Computed values

Q: What does WC give for tetragonal SrEu₄Ag₅ [P4/mmm, tetragonal]?
A: The spin polarization near the Fermi level is 43.53 % and the maximum local spin moment is 6.774 Bohr magnetons.

Q: What does PET-OMat-S (machine-learned potential) give for cubic TiF₃Cl [Pm3̄m, cubic]?
A: The atomic volume is 12.8 Å³/atom.

Q: What does MS1 give for Ru9Al [P-6m2] (-1% biaxial strain in the (11-20) plane)?
A: The density of electronic states g(E) within roughly 0.2 eV on either side of the Fermi level is 0.730 states/eV per atom.

Q: What does SCAN give for trigonal Ni₂Pd₄Cu₃In₃ [P3m1, trigonal] (at 9 GPa) (remark: doubtful: the average over energy may be far from the value at the Fermi level itself, and can even change the other way)?
A: The density of electronic states g(E) within roughly 0.4 eV on either side of the Fermi level is 0.484 states/eV per atom.

Q: What does PET-MAD-S 1.6 (machine-learned potential) give for monoclinic ordered ZnS₀.₂₅Se₀.₇₅ [Pc, monoclinic]?
A: The atomic volume is 22.0 Å³/atom.

Task: estimate the r2SCAN meta-GGA result for trigonal CdPbTeO₆ [P312, trigonal] (on the lattice of MnPbTeO6).
Answer: average nearest-neighbor distance 2.018 Å and average distance from the Cd site to its 6 nearest neighbors 2.199 Å

Q: What does PET-OMAD-S (machine-learned potential) give for HfZr3P4 [P-3m1] (P-3m1 order with 20% unlike pairs)?
A: The compression modulus is 139 GPa.

Task: estimate the r2SCAN meta-GGA result for tetragonal WGeO₄ [P4/mmm, tetragonal].
Answer: atomic volume 9.6 Å³/atom